Q: What does r²SCAN give for NaBeP(100) [P4/nmm] (9.4 Å thick film)?
A: The γ$_{surf}$ is 0.62 J/m^2.

Task: estimate the GGA-PBEsol result for the point defect Cr$_{\mathrm{Sb}}$ (3-fold site) in Sb$_{4}$Te$_{3}$ [R$\bar{3}$m] (1-in-16 replacement) (remark: doubtful: the moment doesn't fit the electron count, so bands are partly filled on this k-mesh).
Answer: net spin magnetic moment per cell 3.368 Bohr magnetons and maximum site-projected spin moment 3.304 Bohr magnetons

Task: estimate the rVV10 result for Ga$_{8}$BiSe$_{7}$ [C2/m] (two dopants in close proximity) (remark: doubtful).
Answer: defect pairing energy (negative when pairing is favourable) -0.361 eV

Task: estimate the HSEsol result for Fe substituting for Mo (next to 4 Se and 2 Te) in TaMoSe3Te [Pmm2] (12.5% Fe).
Answer: net spin magnetic moment per cell 2.019 Bohr magnetons and maximum site-projected spin moment 2.939 Bohr magnetons

Q: What does HSE give for La2Ni2O5 [C2/c]?
A: The magnetic moment per atom is 0.22 μB/atom.

Q: What does GFN1-xTB (tight binding) give for AlGa4P2As3 [Cm]?
A: The mean atomic volume is 23.0 Å³ per atom.

Task: estimate the GGA-PBEsol result for SrCa$_{2}$Pd$_{2}$(100) [P4/mbm] (15.8 Å thick film).
Answer: electronic DOS in a window of about ±0.2 eV centered on the Fermi energy 0.352 states/eV per atom

Task: estimate the SOGGA result for the point defect O$_{\mathrm{N}}$ in a sheet of HfNAt (1-in-8 replacement) (remark: doubtful).
Answer: work function Φ 3.21 eV

Task: estimate the vdW-DF2 result for the point defect Ga$_{\mathrm{In}}^{0}$ (site 3 of 3) in ordered In$_{0.625}$Ga$_{0.375}$As [P3m1] (32 atoms per supercell, pure elements as reference) (remark: doubtful: it includes the strain energy of another functional's geometry).
Answer: E$_{f}$ -0.67 eV

Task: estimate the PBEsol+D3(BJ) result for the point defect Bi$_{\mathrm{Ge}}$ in Na$_{2}$BeGeSe$_{4}$ [I$\bar{4}$] (1-in-4 replacement).
Answer: net spin magnetic moment per cell 0.925 Bohr magnetons and maximum site-projected spin moment 0.110 Bohr magnetons

Q: What does PBEsol+D3(BJ) give for K$_{2}$MgSnTe$_{4}$ [I$\bar{4}$2m]?
A: The conduction-band effective mass is 0.38 m_e.

Task: estimate the GGA-PBEsol result for the point defect Ta$_{\mathrm{W}}$ in a sheet of WSe$_{2}$ (1-in-12 replacement).
Answer: work function Φ 5.31 eV

Task: estimate the r²SCAN result for ScAgAl [P$\bar{6}$2c].
Answer: density 5.343 g/cm³, avg. NN distance r$_{NN}$ 2.742 Å, unit-cell parameter a 7.435 Å, c lattice constant 7.003 Å and mean bond length at the Ag site for 9-fold coordination 2.811 Å

Q: What does GGA-PBEsol give for the point defect K$_{\mathrm{Ba}}$ in Ba$_{3}$SrAs [R$\bar{3}$m] (1-in-21 replacement)?
A: The substitutional energy is 0.66 eV.

Experimentally, Cu0.2Au0.8 (alloy) has a mean surface energy of 1.14 J/m² (1123 K).
Task: estimate the r2SCAN+SOC result for Au$_{4}$Cu(101) [I4/mmm] (11.3 Å thick film) (remark: doubtful: it includes the strain energy of another functional's geometry).
Answer: γ$_{surf}$ 1.22 J/m^2

Q: What does r²SCAN give for HfZr$_{2}$MoC$_{4}$ [R3m]?
A: The electronic DOS in a window of about ±0.4 eV centered on the Fermi energy is 0.233 states/eV per atom.